At the hybrid DFT (HSE06) level, the (110) face of MoIr3Al2 (P4/mmm) (4.1 Å film) (remark: doubtful) shows a density of states within about 0.2 eV of the Fermi level of 0.617 states/eV per atom.
According to DFT (LDA), the (010) face of Mg3Ga2Al (Ibam) (21.3 Å film) (remark: doubtful) has a density of states within about 0.2 eV of the Fermi level of 0.351 states/eV per atom.